Simulation summary

compound, case, method, remark, phonon frequency at the scattering resonance [THz]
β-carborundum, "Sn at the Si position, charge state q = 0", PBEsol (partly with r²SCAN force constants) + T-matrix, "not checked against measurements; from a small supercell, whose images affect the defect strongly", 4.4